DFT results

1. K2NiF4-type Ca2SiO4, (100) plane strained biaxially by +2%: DFT-r2SCAN εs 16.8
2. Zr5Ga [Cmmm]: DFT-HSE06 (remark: without LO-TO splitting) top zone-centre optical mode 193 cm-1
3. K6Cu2IBr3 [C2]: PET-MAD-S 1.6 (machine-learned potential) isotropic shear modulus μ (Hill approximation) 6.64 GPa, Young's modulus (Voigt–Reuss–Hill average) 16.72 GPa, Hill-averaged Poisson ratio 0.260, polycrystalline longitudinal sound velocity 2.786 km s⁻¹, shear sound speed (polycrystalline) 1.587 km s⁻¹, Debye temperature from elastic wave velocities 155.9 K
4. Bi2O2Se [I4/mmm]: DFT-HSE06 theoretical minimum direct band gap 2.206 eV
5. Sc2S [P4/nmm], (100) plane strained biaxially by +0.75%: DFT-HSE06 lowest q = 0 optical phonon frequency ν_opt (minus sign if imaginary) 117.6 cm-1
6. CuIr3 [Cmmm]: optB88-vdW cell volume per atom 14.2 Å³/atom
7. AgZrSe2 [P-3m1]: PET-MAD-S 1.6 (machine-learned potential) isotropic shear modulus μ (Hill approximation) 21.69 GPa, Young's modulus (Voigt–Reuss–Hill average) 59.33 GPa, second-order elastic constant C11 110.6 GPa, second-order elastic constant C12 56.25 GPa, second-order elastic constant C13 62.71 GPa, second-order elastic constant C33 91.28 GPa
8. SrRuTeO6 [P312]: DFT-PBEsol cell volume per atom 14.1 Å³/atom